Simulation summary

Task: estimate the r2SCAN result for CsKAgF6 (C2, No. 5).
Answer: effective mass of holes at an angle of 19° to [101] 12 mₑ and effective mass of holes in the b direction 21 mₑ

Task: estimate the r²SCAN+U+rVV10 result for Cs2WSCl5 (I4mm, No. 107).
Answer: effective mass of holes in the a–b plane 14 mₑ and hole effective mass along c 9.4 mₑ

Task: estimate the r²SCAN+rVV10 result for Tl2AsCl5 (I4mm, No. 107).
Answer: effective mass of holes in the a–b plane 2.3 mₑ and hole effective mass along c 3.2 mₑ

Q: What does r²SCAN+rVV10 give for Cs2BiGaBr6 (I4/m, No. 87)?
A: The effective mass of holes in the a–b plane is 0.10 mₑ and the hole effective mass along c is 0.090 mₑ.

Task: estimate the r²SCAN+rVV10 result for hexagonal trisodium antimonide (P6_3/mmc, No. 194).
Answer: effective mass of holes in the a–b plane 1.1 mₑ and hole effective mass along c 3.9 mₑ

Q: What does r2SCAN give for Li4GeSe4 (Cmcm, No. 63)?
A: The hole effective mass along c is 1.1 mₑ, the effective mass of holes in the b direction is 1.3 mₑ and the effective mass of holes in the a direction is 1.4 mₑ.

Q: What does r²SCAN+rVV10 give for C11H15N3O7 (P-1)?
A: The m* of holes at 6° from the a-axis is 21 mₑ.

Q: What does r²SCAN+U give for Ti2V(PO4)3 (R-3c, No. 167)?
A: The effective mass of holes in the a–b plane is 10 mₑ and the hole effective mass along c is 2.0 mₑ.

Task: estimate the r²SCAN+rVV10 result for C14H32N6 (P-1, No. 2).
Answer: m* of holes at 10° from the a-axis 1.8 mₑ, effective mass of holes at an angle of 10° to [111] 4.2 mₑ and effective mass of holes at an angle of 24° to [01−1] 24 mₑ

Q: What does r2SCAN give for Na2Hg(HF2)F4 (Pnnm, No. 58)?
A: The hole effective mass along c is 10 mₑ and the effective mass of holes in the b direction is 27 mₑ.

Q: What does r²SCAN+rVV10 give for Na2Cd2Se2S (C2/m, No. 12)?
A: The effective mass of holes at an angle of 20° to [10−1] is 0.46 mₑ, the effective mass of holes in the b direction is 1.7 mₑ and the effective mass of holes at an angle of 18° to [101] is 1.9 mₑ.

Task: estimate the r²SCAN+rVV10 result for SrIn2Se2S2 (Cccm).
Answer: hole effective mass along c 0.49 mₑ, effective mass of holes in the b direction 1.6 mₑ and effective mass of holes in the a direction 1.8 mₑ

Task: estimate the r2SCAN result for spodiosite-type Ca2(PO4)Cl.
Answer: effective mass of holes in the b direction 0.86 mₑ, hole effective mass along c 8.8 mₑ and effective mass of holes in the a direction 18 mₑ

Task: estimate the r2SCAN result for NaLi2VS4 (I-42m, No. 121).
Answer: effective mass of holes in the a–b plane 1.5 mₑ and hole effective mass along c 2.6 mₑ

Q: What does r²SCAN+U give for MgV4O9 (P4/n, No. 85)?
A: The effective mass of holes in the a–b plane is 18 mₑ and the hole effective mass along c is 42 mₑ.

Q: What does r²SCAN+rVV10 give for C6H4F3N (P2_12_12_1, No. 19)?
A: The effective mass of holes in the a direction is 3.3 mₑ.

Task: estimate the r2SCAN result for NaPdF3 (P2_1/m, No. 11).
Answer: effective mass of holes in the b direction 1.1 mₑ, m* of holes at 2° from the a-axis 2.2 mₑ and hole effective mass at 2 degrees from the direction perpendicular to the ab plane 36 mₑ

Task: estimate the r²SCAN+U result for MgCrO3 (P-1, No. 2).
Answer: hole mass 18° off the (010) normal 2.0 mₑ, effective hole mass along a direction tilted 22° from the normal to the b–c plane 3.6 mₑ and hole effective mass at 13 degrees from the crystallographic c direction 8.3 mₑ

Q: What does r²SCAN+rVV10 give for Cs2Ce2MgSe6 (C2/m)?
A: The effective mass of holes in the b direction is 1.9 mₑ, the effective mass of holes in the a direction is 2.2 mₑ and the hole effective mass perpendicular to the ab plane is 11 mₑ.

Task: estimate the r2SCAN result for Li3MnTi2Se6 (P-1).
Answer: effective mass of holes at an angle of 9° to [110] 0.88 mₑ, effective mass of holes at an angle of 6° to [1−1−1] 4.1 mₑ and effective mass of holes at an angle of 14° to [1−11] 12 mₑ

Task: estimate the r²SCAN+U result for MgMnV5O12 (P1, No. 1).
Answer: effective mass of holes at an angle of 5° to [11−1] 4.6 mₑ, effective mass of holes at an angle of 20° to [1−11] 7.2 mₑ and effective mass of holes at an angle of 7° to [1−1−1] 19 mₑ

Q: What does r²SCAN+rVV10 give for CsPt2S3 (R-3m, No. 166)?
A: The effective mass of holes in the a–b plane is 1.6 mₑ and the hole effective mass along c is 3.0 mₑ.

Q: What does r2SCAN give for Pr2H2SeS (P-3m1, No. 164)?
A: The effective mass of holes in the a–b plane is 0.24 mₑ and the hole effective mass along c is 10 mₑ.

Q: What does r²SCAN+rVV10 give for AuSnF6 (P-1)?
A: The effective mass of holes at an angle of 5° to [101] is 8.0 mₑ, the effective mass of holes at an angle of 16° to [10−1] is 14 mₑ and the hole mass 13° off the (010) normal is 41 mₑ.

Q: What does r2SCAN give for Sr2Sb2O2Se3 (C2/m)?
A: The effective hole mass along a direction tilted 13° from the normal to the b–c plane is 0.18 mₑ, the effective mass of holes in the b direction is 0.49 mₑ and the hole effective mass at 13 degrees from the crystallographic c direction is 1.6 mₑ.

Q: What does r²SCAN+rVV10 give for KTlTeSe4 (Cm, No. 8)?
A: The hole effective mass at 9 degrees from the crystallographic c direction is 0.55 mₑ, the effective mass of holes in the b direction is 0.65 mₑ and the effective hole mass along a direction tilted 9° from the normal to the b–c plane is 1.3 mₑ.

Task: estimate the r2SCAN result for Eu(BH4)2 (Fdd2).
Answer: hole effective mass along c 33 mₑ, effective mass of holes in the b direction 40 mₑ and effective mass of holes in the a direction 44 mₑ

Task: estimate the r2SCAN result for RbS2AtO8 (C2/m, No. 12).
Answer: effective mass of holes in the b direction 3.2 mₑ, hole effective mass at 14 degrees from the direction perpendicular to the ab plane 24 mₑ and m* of holes at 14° from the a-axis 49 mₑ

Q: What does r2SCAN give for Na7Y2(P3O10)(P2O7)2 (P2/c, No. 13)?
A: The effective mass of holes in the b direction is 6.2 mₑ.

Q: What does r²SCAN+rVV10 give for K3Tm2BiSe6 (C2/m, No. 12)?
A: The effective mass of holes in the a direction is 0.91 mₑ, the effective mass of holes in the b direction is 1.0 mₑ and the hole effective mass perpendicular to the ab plane is 12 mₑ.

Q: What does r²SCAN+rVV10 give for Li2SrHfCl8 (P-1, No. 2)?
A: The hole mass mh at 8° off the b-axis is 1.5 mₑ, the effective hole mass along a direction tilted 9° from the normal to the b–c plane is 6.3 mₑ and the hole effective mass at 3 degrees from the direction perpendicular to the ab plane is 29 mₑ.

Q: What does r²SCAN+rVV10 give for C4H4N2S2 (P2_1/c, No. 14)?
A: The effective mass of holes in the b direction is 3.2 mₑ and the hole effective mass at 4 degrees from the direction perpendicular to the ab plane is 13 mₑ.